Calculated properties

Task: estimate the HSE06, on the structure from r2SCAN result for beta-VTeO4.
Answer: ε∞ 4.25

Task: estimate the HSE06, on the structure from r2SCAN result for trigonal Ca2VO3 in P-3m1, #164.
Answer: ε∞ 4.08